With PBE+rVV10L, we obtain for a (111)-oriented film of Co (~8 Å thick, outermost Co replaced by Ni) a net magnetic moment of 1.2 μB per atom.